MgAu3Zn4 in Immm, no. 71 / r2SCAN meta-GGA / closest Au–Zn contact distance 2.67 Å / closest Mg–Au contact distance 2.75 Å
K3PbS3 in C2/m, no. 12 / r2SCAN+rVV10 / closest Pb–S contact distance 2.48 Å / closest K–S contact distance 3.07 Å
La2Ni3RuAs4 in P-4m2, no. 115 / r2SCAN meta-GGA / closest Ni–As contact distance 2.39 Å / closest Ru–As contact distance 2.49 Å / closest La–As contact distance 3.18 Å
Y2NiRh3Ge4 in P-4m2, no. 115 / r2SCAN meta-GGA / closest Rh–Ge contact distance 2.41 Å / closest Ni–Ge contact distance 2.44 Å / closest Y–Rh contact distance 3.15 Å
iron(III) hydrogen pyrophosphate in P2_1/c, no. 14 / r2SCAN+U / closest H–O contact distance 1.00 Å / closest P–O contact distance 1.50 Å / closest Fe–O contact distance 1.93 Å
Ca2Sc2Bi2P in I4/mmm, no. 139 / r2SCAN+rVV10 / closest Sc–P contact distance 2.45 Å / closest Ca–P contact distance 2.79 Å / closest Ca–Bi contact distance 3.21 Å
La3RhSe2 in I4/mmm, no. 139 / r2SCAN+rVV10 / closest La–Rh contact distance 2.74 Å / closest La–Se contact distance 3.06 Å
Rb2CaNp3O12 in C2/m / r2SCAN+U / closest Np–O contact distance 1.86 Å / closest Ca–O contact distance 2.32 Å / closest Rb–O contact distance 3.05 Å
Lu2TlC in P63/mmc / r2SCAN meta-GGA / closest Lu–C contact distance 2.41 Å / closest Lu–Tl contact distance 3.33 Å
GaC3H7S2 in P-1, no. 2 / r2SCAN+rVV10 / closest C–H contact distance 1.09 Å / closest C–S contact distance 1.83 Å / closest Ga–C contact distance 1.94 Å
CaLa3Si8 in P-4m2, no. 115 / r2SCAN meta-GGA / NN Si–Si separation 2.31 Å / closest La–Si contact distance 3.10 Å / closest Ca–Si contact distance 3.11 Å
FeScF6 in R-3, no. 148 / r2SCAN+U / closest Fe–F contact distance 1.94 Å / closest Sc–F contact distance 2.02 Å